Calculated properties

1. Mo self-diffusion along the coincidence interface of Mo(110) with N-terminated WC-type TaN(0001), matched at 15:14 surface cells, rotated by 0.4°, TaN strained by 1.4% and -0.7%: r2SCAN (remark: this method missed its lab check; an idealized interface) Ea along [1̄11], with any defect formation energy included 4.25 eV, Ea along [11̄2], with any defect formation energy included 3.42 eV